step Ru(acac)2(CO)₂* → Ru(CH₃C(O)CHC(CH₂)O)(acac)(CO)₂* + H* on the (0001) face of ruthenium precovered by 7.5 O atoms per nm², 1.59 nm² cell, acac: acetylacetonate
functional: harmonic transition-state theory on r2SCAN+rVV10//rev-vdW-DF2
remark: the same calculation in rev-vdW-DF2 missed its lab check on clean surfaces' barriers; any barrier to entering the layer is left out; may be too fast, as any rise to the separated fragments isn't counted
log10 of the reaction probability per collision from the gas (300 °C, if the layer doesn't block it): 0.0

reaction Ir(cod)(Cp)* → Ir(cod)* + (Cp)* on Ir(211) precovered with 7.7 O per nm², 1.82 nm² cell, cod: 1,5-cyclooctadiene
functional: harmonic transition-state theory on r2SCAN+rVV10//rev-vdW-DF2
remark: the same calculation in rev-vdW-DF2 missed its lab check on clean surfaces' barriers; any barrier to entering the layer is left out; DFT didn't follow the whole path; may be too fast, as any rise to the separated fragments isn't counted
log10 of the reaction probability per collision from the gas (300 °C, if the layer doesn't block it): 0.0